Simulation summary

crystal	symmetry	functional	volume [Å^3/atom]
Sc2S3	R-3m, rhombohedral	r2SCAN+D4	21.4
Ag32SbO16N15S8	P1, triclinic	DFT (r2SCAN)	15.6
GeSi4H2Br	C2/m, monoclinic	r2SCAN+rVV10	20.4
Tl2Zn3Mo6O16	R-3m, rhombohedral	DFT (r2SCAN)	13.4
Ba9Nb7F53	P1, triclinic	DFT (r2SCAN)	14.3
Rb2Ba22Si8O39	P2/m, monoclinic	DFT (r2SCAN)	16.9
Li8Ga	I4/mmm	DFT (r2SCAN)	18.5
AgTaSiO5	C2/c, monoclinic	hybrid DFT (HSE06)	12.7
TaNb2N3	P-62m	DFT (r2SCAN)	10.8
Hf2GeAs	P6_3/mmc, hexagonal	DFT (r2SCAN)	20.1
CaZr20Nb6N27	R-3m, rhombohedral	DFT (r2SCAN)	11.8
Mg13BeSn13SiP28	C2, monoclinic	r2SCANh	24.1
Y2Be17	R-3m, rhombohedral	DFT (r2SCAN)	10.2
RuOsSi4	Cmce	DFT (r2SCAN)	14.0
SrCaZn3Se5	P2_13, cubic	r2SCAN+rVV10	25.4
CsPt5PbTe2	Cmmm, orthorhombic	DFT (r2SCAN)	24.4